First-principles data

With r²SCAN ΔSCF on r²SCAN+rVV10 geometries, we obtain for a surface Hf atom (bonded to 6 O, and to N of the adsorbate; 1.8 Å below the adsorbate-free surface's top heavy atom; one of 2 alike) beside the adsorbed product of the step O-Hf(C5H5)(NMe2)2* + O3 → O-Hf(NMe2)2(C5H5O3)* (earlier: HfCp(NMe2)3 binds at O-H and loses NMe2 as HNMe2) on monoclinic HfO2(-111) hydroxylated to 2.3 bridged and 2.3 terminal OH groups/nm² (adsorbate coverage of 0.76 per nm²) (remark: its lab check passed, but had no case like this; its calibration, in a metal, may not carry over; the product may have lower forms; less sure for a transition metal in a compound) a Hf 4f7/2 BE (vs. E_vac of the adsorbate-free surface, one-point calibration to experiment) of 21.30 eV.